DFT results

When Ag2BGaO4 (space group No. 82) is calculated with r²SCAN+rVV10, the total magnetic moment per atom is 0.00 μ_B/atom.
When V5S4 (space group I4/m) is calculated with DFT (r2SCAN), the total magnetic moment per atom is 0.00 μ_B/atom.
When the Ni3Si (321) surface (space group No. 223) (spin-unpolarized) is calculated with DFT (r2SCAN), the vacuum work function is 4.80 eV.
We ran DFT (r2SCAN) on CsGaS3 (space group No. 14) and found that its crystallographic density Dx is 3.33 g/cm^3, its E_compound − E_competing phases is 7 meV per atom and its cohesion energy is 3.46 eV atom⁻¹.